Computed values

Formula	Case	Theory	Remark	¹⁷O quadrupolar coupling constant C_Q [MHz]
amorphous InGaZnO4 (cooled at 3 K/ps)	O atom (bonded to 2 In, 1 Ga and 1 Zn; 3.00 Å from the defect) at interstitial H (charge -1; as a hydroxyl; nearest metals Ga at 2.4 Å, Ga at 2.4 Å, In at 2.6 Å, In at 2.7 Å and In at 2.9 Å)	HSE06 on r2SCAN geometries	such values missed their lab check; a learned potential made the glass; metals trap two of the electrons, and in HSE06 such forms are almost never as stable as charge +1	3.34